We ran DD-r2SCANH with spin-orbit coupling on AgNa3S2 (Ibam) and found that its calculated electronic band gap is 4.27 eV.